DFT results

With GGA-PBEsol, we obtain for the (001) surface of orthorhombic AlSiP3 (Pnma) (12.1 Å slab) an ionization energy of 5.1 eV.